At the r²SCAN on HSE06 geometries level, Mg on Al's site next to Y on Al's site in alpha-Al2O3 (R-3c) (charge +1, spin 1, about C1 symmetry, nucleus: O with 4 Al at 1.88 to 2.05 Å, 2.44 Å from the atom with the most spin) shows a nuclear quadrupole coupling constant of ¹⁷O of -1.53 MHz and a Voronoi spin population of the atom of 0.189 electrons.
According to r2SCAN, an O atom (bonded to 2 In and 1 Ga; 3.26 Å from the defect) at an O vacancy (charge 0; the missing O was bonded to 2 In and 2 Ga; nearest metals Ga at 1.6 Å, Ga at 1.7 Å, In at 2.6 Å, In at 2.8 Å and Ga at 3.4 Å) in a-InGaO (In:Ga = 2:1) (remark: such values missed their lab check; a learned potential made the glass; includes a lasting rearrangement of the glass) has a nuclear quadrupole coupling constant C_Q of ¹⁷O of 5.96 MHz and a η (EFG) of 0.55.
According to optB88-vdW//rev-vdW-DF2, AlH<sub>3</sub> on the Al-terminated (110) surface of D0₂₃ ZrAl<sub>3</sub> (remark: the same calculation in rev-vdW-DF2 missed its lab check) has an E<sub>ads</sub> (negative if bound) of -2.12 eV and a formation energy from bulk Al and gaseous H<sub>2</sub> of -0.91 eV.
According to PBE0-D3(BJ) on r²SCAN+rVV10 geometries, the reaction Si-O + NH3 → Si-NH2 + H-O of one molecule with one Si-O bond in Hf<sub>2</sub>Si<sub>2</sub>O<sub>5</sub>N<sub>2</sub> (amorphous) (reacting bond Si–O, d = 1.59 Å, one site picked for a low TS, attacked Si: 3 O, 1 N neighbours, leaving O: 1 Si, 1 Hf neighbours at 132° to the bond) (remark: the same calculation in r2SCAN+rVV10 missed its lab check on reaction energies; a learned potential made the glass; other bonds change too; the search is unsure in glasses with a metal) has an E(product) − E(empty glass) − E(free molecule) of -0.19 eV.